{"compound": "hexagonal BN", "space_group": "P6₃/mmc, no. 194", "system": "layered hexagonal structure, in shear on (10-10) along [-12-10], other stresses relaxed", "method": "rev-vdW-DF2", "shear force per unit deformed area at 1.4% shear strain [GPa]": 4.78}
{"compound": "cubic TaC", "space_group": "Fm3̄m, no. 225", "system": "phosphorus hopping between interstitial positions, at rest P takes a site of C and pushes that atom out", "method": "RPBE on rescaled r2SCAN geometries", "remark": "not checked against measurements; the small cell strains the interstitial, raising its energy; the small cell strains the saddle, raising its energy; reaching this path from the most stable site may cost more", "3D migration energy barrier Em without zero-point correction [eV]": 2.66, "migration energy Em for three-dimensional diffusion including r2SCAN ZPE [eV]": 2.65}
{"compound": "decomposition of SiCl₄* to SiCl₃* + Cl* over silicon-terminated tetragonal MoSi₂(112) with preadsorbed iodine (5.6 atoms/nm²)", "system": "1.24 nm² cell", "method": "r2SCAN+rVV10//rev-vdW-DF2", "remark": "the same calculation in rev-vdW-DF2 missed its lab check on clean surfaces' barriers; the barrier may be too high, as the path starts above the reactants' lowest state; the surface itself rearranges; the layer rearranges into a higher form than its reference, and a lower one may exist; the search may have missed a lower arrangement of the layer", "transition-state energy referenced to the vapor-phase reactant [eV]": 2.10}
{"compound": "gas-phase ligand exchange ScCl3 + Si(CH3)3(N(CH3)2) → Sc(N(CH3)2)Cl2 + SiCl(CH3)3", "method": "CCSD(T)//ωB97X-D3(BJ)", "remark": "not checked against measurements", "ΔH_rxn at 298 K [kJ mol⁻¹]": 25.1}
{"compound": "HfO₂ on Si(110) with an interfacial SiO₂ layer", "system": "O atom (bonded to 3 Hf at 2.03 to 2.29 Å; 2.4 Å from the defect's centre; 3.2 Å into the amorphous HfO2 from the SiO2/HfO2 interface nearest the channel's upper face) at an O vacancy (charge 0; 2.9 Å into the amorphous HfO2 from the SiO2/HfO2 interface nearest the channel's upper face) in a stack", "method": "PBEsol ΔSCF on HSE06 geometries", "remark": "atoms' shifts narrowly missed their lab check; one small model of the interface", "screening part of the defect-induced O 1s core-level shift (same atom, with vs. without the defect) [eV]": -0.16}
{"compound": "clean InSb(110) surface", "system": "reaction PH3(g) → PH2* + H* (dissociative adsorption; PH2 goes to the In atom and H to the Sb atom) at two bonded surface atoms (bare In and bare Sb), 1.80 nm² cell", "method": "transition-state theory on r2SCAN+rVV10", "remark": "this method missed its lab check on barriers", "log10 r (r in s⁻¹ per free site), from the gas phase at 1 Torr and 300 °C": -4.6, "log10 r (r in s⁻¹ per free site), from the gas phase at 1 Torr and 400 °C": -3.5, "log10 r (r in s⁻¹ per free site), from the gas phase at 1 Torr and 500 °C": -2.7, "log10 k (s⁻¹) for barrier crossing from the adsorbed state, 300 °C": -0.1, "log10 k (s⁻¹) for barrier crossing from the adsorbed state, 400 °C": 1.7, "log10 k (s⁻¹) for barrier crossing from the adsorbed state, 500 °C": 3.0}
{"compound": "ZB GaAs", "system": "manganese at the gallium position, charge -1, spin 5/2, about Td symmetry, nucleus: Ga with 4 As at 2.44 to 2.46 Å, 8.03 Å from the atom with the most spin, mean of 12 alike", "method": "HSE06", "remark": "the isotropic part lacks core polarization", "⁶⁹Ga A-tensor eigenvalue of least magnitude [MHz]": 1.49, "⁶⁹Ga principal hyperfine coupling constant (second largest in magnitude) [MHz]": 1.49, "⁶⁹Ga principal hyperfine coupling constant (largest in magnitude) [MHz]": 1.71}
{"compound": "hydroxylated α-Al2O3(0001), with 15.3 bridging OH per nm²", "system": "reaction O-H* + O-AlH2(NEtMe2)* → (O)2AlH(NEtMe2)* + H2 (later ligand exchange; following O-H* + AlH3(NEtMe2) → O-AlH2(NEtMe2)* + H2; the grafted Al is bonded to one O and one OH of the surface), 1.37 nm² cell", "method": "rev-vdW-DF2//r2SCAN+rVV10", "remark": "not checked against measurements; the product probably has a lower form", "reaction energy to the separated products [eV]": -0.36, "energy change to the adsorbed products, before desorption [eV]": -0.46, "energy of desorption of the volatile reaction product [eV]": 0.09}
{"compound": "6-atom Sb cluster on clean beta-phase Si₃N₄(0001)", "system": "lowest form found, unreacted with the surface", "method": "PBEsol", "remark": "the same calculation in r2SCAN+rVV10 missed its lab check; a larger cell may hold a lower, longer shape; the surface is metastable, as it has a lower form; the flat form isn't level", "energy gain per atom on clustering of isolated adatoms (positive if clustering is favourable) [eV]": 0.58, "E_detach (one atom to an isolated adatom) [eV]": 0.38, "E_bind per atom, free-atom reference (positive = stable) [eV]": 3.89, "fragmentation energy into adsorbed clusters of 4 and 2 atoms [eV]": -1.47}
{"compound": "gaseous MoI5", "system": "name: molybdenum pentaiodide", "method": "binary-encounter-Bethe (BEB) theory on G0W0 levels//ωB97X-D3(BJ)", "remark": "not checked against measurements", "total electron-impact ionization cross section at 70 eV [Å²]": 33.7, "total electron-impact ionization cross section at 100 eV [Å²]": 30.7, "total electron-impact ionization cross section at 200 eV [Å²]": 22.2, "total electron-impact ionization cross section at 500 eV [Å²]": 12.2, "total electron-impact ionization cross section at 1000 eV [Å²]": 7.16}
{"compound": "B1 MgO", "system": "vanadium at the magnesium position, charge +2, spin 1/2, about D4h symmetry, nucleus: V with 6 O at 1.90 to 1.99 Å, part of the defect and with the most spin", "method": "HSE06", "remark": "transition-metal guests' couplings missed their lab check; the orbital term is left out, and may be large", "principal ⁵¹V hyperfine coupling constant of smallest magnitude [MHz]": -12.5, "⁵¹V principal hyperfine parameter Aii of intermediate magnitude [MHz]": -12.5, "largest-magnitude principal value of the ⁵¹V hyperfine tensor [MHz]": -346, "isotropic hyperfine coupling of vanadium-51 due to core polarisation [MHz]": -246}
{"compound": "2H-MoTe₂", "space_group": "P6₃/mmc, no. 194", "system": "iodine at the tellurium position", "method": "DD-RSH-CAM", "remark": "this method missed its lab check on levels", "ZPL position for hole capture by a center of charge 0 [eV]": 0.72, "Franck–Condon shift for hole capture at charge 0 [eV]": 0.17, "average phonon energy for hole capture in charge state 0 [meV]": 21, "Huang–Rhys factor (lower bound) for hole capture in the 0 charge state": 8.1, "crossing-point barrier for nonradiative multiphonon hole capture by the center in charge state 0 [eV]": 0.44, "luminescence band maximum for radiative capture of a hole by the defect with charge 0 [eV]": 0.55}